Simulation summary

* three-reactant thermal ALD of tungsten on the W(110) facet, with a W(CO)6 dose, then a HI dose, then a H2 dose, doses: 10 Pa for 2 s then 100 Pa for 10 s then 100 Pa for 10 s, with 5 s purges: a mean-field microkinetic model on r²SCAN+rVV10//rev-vdW-DF2 (worse than guessing on published processes) (remark: this model missed its lab check; the model has no sink for the precursor's carbon, so any that stays limits growth; no growth of W, with solid WC favoured; that may be false, as this functional puts deposition too far uphill) net W growth per cycle (100 °C) 0.00 atoms/nm², net W growth per cycle (200 °C) 0.00 atoms/nm², net W growth per cycle (300 °C) 0.00 atoms/nm², net W growth per cycle (400 °C) 0.0097 atoms/nm²